DFT results

When the model's 9 Zn atoms bonded to five O in the amorphous InGaZn4O7 in a stack of bilayer of a-Al2O3 on top of a-InGaZn4O7 is calculated with PBEsol on HSE06 geometries (remark: atoms' shifts narrowly missed their lab check; one small model of the interface), the mean Zn 2p chemical shift (initial state) from the average binding energy in the bulk-like region of the amorphous InGaZn4O7 is -0.13 eV, the lowest initial-state shift ΔEB of the Zn 2p level relative to its mean in the interior of the amorphous InGaZn4O7 is -0.42 eV and the highest initial-state contribution to the zinc 2p binding-energy shift relative to the mean line inside the a-InGaZn4O7 is 0.28 eV.